First-principles data

1. ScMnNiPt [F-43m], on the lattice of ScMnRhPt: MACE-MPA-0 (machine-learned potential) (remark: without LO-TO splitting) ω_max(Γ) 225 cm⁻¹
2. rhombohedral barium strontium manganese oxide Ba2SrMn2O8 [R-3m], -0.75% biaxial strain in the (0001) plane: MACE-MPA-0 (machine-learned potential) (remark: without LO-TO splitting) ω_max(Γ) 839 cm⁻¹
3. orthorhombic manganese arsenide MnAs2 [Pnnm]: SevenNet-0 (machine-learned potential) (remark: without LO-TO splitting) ω_max(Γ) 281 cm⁻¹
4. tetragonal hafnium zirconium titanium oxide HfZr2TiO8 [P-42m], +1% biaxial strain in the (100) plane, other dimensions held: PBEsol (remark: without LO-TO splitting) ω_max(Γ) 715 cm⁻¹
5. MgTlAs [P4/nmm]: PET-OMAD-S (machine-learned potential) (remark: without LO-TO splitting) ω_max(Γ) 265 cm⁻¹
6. ZrNi3Si2 [P6/mmm]: PET-OMat-S (machine-learned potential) (remark: without LO-TO splitting) ω_max(Γ) 438 cm⁻¹
7. orthorhombic intermetallic WGa2 [Cmcm], on the lattice of WAl2: PBEsol (remark: without LO-TO splitting) ω_max(Γ) 265 cm⁻¹
8. PdCu4 [I4/m]: HSE12s (remark: without LO-TO splitting) ω_max(Γ) 204 cm⁻¹
9. Cs3AgBr2 [I4/mmm]: MACE-MPA-0 (machine-learned potential) (remark: without LO-TO splitting) ω_max(Γ) 66 cm⁻¹
10. tetragonal In4P2AsSb [P-42m]: PET-OMAD-S (machine-learned potential) (remark: without LO-TO splitting) ω_max(Γ) 291 cm⁻¹
11. tetragonal lanthanum scandium indium oxide La2ScInO [P4/mmm]: r2SCAN (remark: without LO-TO splitting) ω_max(Γ) 354 cm⁻¹
12. orthorhombic Co6Zn3Si2Ge [Cmmm], +1% biaxial strain in the (001) plane: SevenNet-0 (machine-learned potential) (remark: without LO-TO splitting) ω_max(Γ) 347 cm⁻¹